DFT results

Within r2SCAN with HSE06 band edges, the Cl_S defect in Sr₃B₂S₆ in C2/c (at (0.22, 0.31, 0.78), Wyckoff 8f) is found to have a ZPL energy for hole capture by the 0 charge state of 2.20 eV, a lattice relaxation energy for hole capture by the 0 charge state of 1.07 eV, an average phonon energy for hole capture in charge state 0 of 50 meV, a HR factor S, lower limit (h⁺ capture, charge state 0) of 21.2, a crossing-point barrier for nonradiative multiphonon hole capture by the center in charge state 0 of 0.30 eV and an Eem (radiative h⁺ capture, initial charge 0) of 1.13 eV.